When Zr2C in P-3m1 is calculated with mBEEF, the average DOS within approximately ±0.4 eV of the Fermi level is 0.743 states/eV per atom.